First-principles data

compound & symmetry & case & theory & remark & result \\
\hline
gaseous WH2Cl3 & - & name: trichlorodihydridotungsten & binary-encounter-Bethe (BEB) theory on Hartree-Fock orbitals with an ωB97M-V threshold & not checked against measurements; Hartree-Fock's electronic state may differ from DFT's; a structure keeps a stray imaginary mode & electron-impact ionization rate coefficient (Maxwellian electrons, kT = 2 eV) 2.7e-16 m³/s; electron-impact ionization rate coefficient (Maxwellian electrons, kT = 3 eV) 2.4e-15 m³/s; electron-impact ionization rate coefficient (Maxwellian electrons, kT = 5 eV) 1.7e-14 m³/s; electron-impact ionization rate coefficient (Maxwellian electrons, kT = 10 eV) 9.5e-14 m³/s \\
ZrSiO4 & I41/amd & vacancy of O next to interstitial H, in its lowest form at each charge & r2SCAN & not checked against measurements & relaxation volume (charge -2, Fermi level at the valence band top) 2.6 Å³; relaxation volume (charge -2, Fermi level at the conduction band bottom) -6.3 Å³ \\
orthorhombic Si$_{2}$N$_{2}$O & Cmc2$_{1}$ & O$_{N}$–V$_{N}$, charge -1, spin 1/2, about C1 symmetry, nucleus: Si with 1 O at 1.63 Å and 3 N at 1.71 to 1.73 Å, 5.26 Å from the atom with the most spin & PBEsol on HSE06 geometries & - & net spin on the atom (in its Voronoi cell) 0.015 electrons \\
sapphire (Al$_{2}$O$_{3}$) & - & F$_{O}$–V$_{Al}$, charge 0, spin 1, about C1 symmetry, nucleus: Al with 6 O at 1.85 to 1.99 Å, 1.86 Å from the atom with the most spin & HSE06 & the isotropic part lacks core polarization & principal ²⁷Al hyperfine value (smallest in size) -8.56 MHz; principal ²⁷Al hyperfine value (middle in size) -10.6 MHz; principal ²⁷Al hyperfine value (largest in size) -10.7 MHz \\
clean Ru(0001) & - & (cyclopentadienyl)tris(dimethylamido)hafnium adsorbed on a full inhibitor layer of 1-hexyne (bound by BuCCH → C6H9* + ½ H2; 6.3 per nm²), less one molecule per cell,, surface cell area 1.57 nm², p = 10 Pa & transition-state theory on optB88-vdW//r²SCAN+rVV10 & not checked against measurements; with estimated vibrations & log10 of the equilibrium fractional coverage by the intact molecule, ignoring reactions (250 °C) -8.6 \\
amorphous HfO$_{2}$ with 6.7 OH per 100 Å² of surface & - & reaction O-[C5H13O2Si]* + Hf(OtBu)4 → O-Hf(OtBu)3* + [C5H13O2Si]OtBu* (Hf(OtBu)4 = tetrakis(tert-butoxo)hafnium) at a full inhibitor layer of trimethoxy(propyl)silane (bound by Si(nPr)(OMe)3 + H* → SiC5H13O2* + CH4O; 2.5 per nm²), surface cell area 1.19 nm², p = 10 Pa & transition-state theory on optB88-vdW//r²SCAN+rVV10 & not checked against measurements; a higher saddle may lie on the way; an unconfirmed saddle; crowded by its periodic images; one patch of a glass that a learned potential made; with estimated vibrations & Arrhenius activation energy of the reaction from the adsorbed state (250 °C) 3.13 eV; log10 of the rate constant of the reaction from the adsorbed state in s⁻¹ (250 °C) -21.4; log10 of the forward rate per site in s⁻¹, ignoring the reverse reaction (250 °C) -27.0 \\
gaseous CI2 & - & - & ωB97M(2)//PBE0-D3(BJ) & - & energy of the triplet relative to the singlet 34.6 kJ/mol \\
Al-substituted SiGe (F-43m, 3.7% Al occupancy on the Si site, 8.7×10²⁰ cm⁻³) & - & atomically ordered alloy, neutral dopants on a regular lattice, r2SCAN cell of the dopant-free crystal, SOC off & TASK on r²SCAN geometries & not checked against measurements & Fermi level below the valence band edge (undoped host with as many holes in rigid bands) 0.364 eV; density of states at the Fermi level (undoped host with as many holes in rigid bands) 3.9e+21 per eV per cm³ \\
a-In–Ga–Zn–O with cation ratio In:Ga:Zn = 2:1:1 & - & Zn atom (bonded to 4 O; 3.52 Å from the defect) at an O vacancy (charge 0; the missing O was bonded to 2 In, 1 Ga and 1 Zn; nearest metals Zn at 1.4 Å, In at 2.3 Å, In at 2.4 Å, Ga at 2.4 Å and Zn at 3.5 Å) & r2SCAN & not checked against measurements; a learned potential made the glass; it may ionize in a larger cell; with the core hole its sign may differ & initial-state Zn 1s binding-energy shift (relative to its element's mean in the defect-free film) 0.44 eV; initial-state Zn 1s binding-energy shift (relative to the same atom without the defect) 0.28 eV \\
clean (10$\bar{1}$0)-oriented AlN surface & - & surface Al atom (bonded to 3 N, and to Cl of the adsorbate; level with the adsorbate-free surface's top heavy atom) beside intact adsorbed AlMe2Cl, coverage = 1.08/nm2 & r²SCAN ΔSCF on r²SCAN+rVV10 geometries & its lab check passed, but had no case like this; at best metastable, as a reacted form is lower & core-level Al 2p3/2 binding-energy shift (relative to the substrate's own line) 0.63 eV; initial-state part of the Al 2p3/2 shift (relative to the substrate's own line) 0.49 eV; final-state (screening) part of the Al 2p3/2 shift (relative to the substrate's own line) 0.14 eV \\
Cl/Si(100)-(2×1) (1 ML, one Cl per dimer atom) & - & surface Si atom (bonded to 3 Si, and to N of the adsorbate; 2.0 Å below the adsorbate-free surface's top heavy atom) beside intact adsorbed imidazole, coverage = 0.85/nm2 & r²SCAN on r²SCAN+rVV10 geometries & a bond of the surface opens & Bader charge of Si (ground state) 0.46 e; Bader charge of Si (with the core hole, counting its charge) -0.46 e \\
H_i in a-InGaZnO$_{4}$ & - & site average, E$_{F}$ at the conduction-band edge, referenced to ½H$_{2}$ & DD-PBE0 & a learned potential made the glass; not checked against measurements & formation energy (charge +1) -0.30 eV; formation energy (charge -1, counting only the hydride at -1) 0.69 eV \\